Sc2AgAu [Fm-3m] by GGA-PBEsol => lowest optical phonon at the zone centre (negative if imaginary) 56.92 cm⁻¹
TiTa2ZrSi4 [Pmmm] by r²SCAN => density of states within about 0.2 eV of the Fermi level 0.423 states/eV per atom
trigonal Te by GGA-PBE => theoretical smallest direct gap 0.203 eV; vs experimental value: band gap = 0.34 eV (300 K)
TaHfC2 [P4/mmm] by GGA-PBE => density of states within about 0.2 eV of the Fermi level 0.271 states/eV per atom, mean Fermi velocity 7.981 10⁵ m/s